Simulation summary

1. WVS3Se in P3m1: PBE+D3(BJ) mean atomic volume 18 A^3/atom
2. Ge2SbS2I3 in Cmcm, at 0.5 GPa: rev-vdW-DF2 mean atomic volume 27 A^3/atom
3. Ge2SeTe in P4/mmm, at 1.5 GPa: AM05 mean atomic volume 23 A^3/atom
4. scandium aluminum nitride Sc2AlN3 in P-3m1, P3m1 order with 33% unlike pairs: PBEsol mean atomic volume 10 A^3/atom